First-principles data

At the HSE level, W_In near the a-HfO$_2$/a-In$_3$GaZn$_2$O$_8$ interface (interface 2, depth 0.7 Å into a-In$_3$GaZn$_2$O$_8$, 6 oxygen neighbors) (remark: one site in one model; one charge is only metastable; includes a wider rearrangement of the stack; not converged with the cell's size) shows a thermodynamic charge-state transition energy (+3/+2) measured from the valence band top of amorphous In$_3$GaZn$_2$O$_8$ of 3.73 eV, an E$_{CBM}$(a-In$_3$GaZn$_2$O$_8$) − ε(+3/+2) of -1.47 eV, a thermodynamic charge-state transition energy (+3/+2) measured from the valence band top of amorphous HfO$_2$ of 3.72 eV and an E$_{CBM}$(a-HfO$_2$) − ε(+3/+2) of 1.83 eV. According to HISS, an O vacancy with added N near the interface of amorphous Al2O3 on amorphous In3GaZn2O8 (0.4 Å into the amorphous Al2O3 from interface 2) (remark: one site in one model; a metastable level in HSE06; the defect moves or rebonds away from this site; includes a wider rearrangement of the stack; the same calculation in HSE06 missed its lab check) has a thermodynamic charge-state transition energy (+4/+3) measured from the valence band top of amorphous In$_3$GaZn$_2$O$_8$ of 2.22 eV and a thermodynamic charge-state transition energy (+3/+2) measured from the valence band top of amorphous In$_3$GaZn$_2$O$_8$ of 1.39 eV.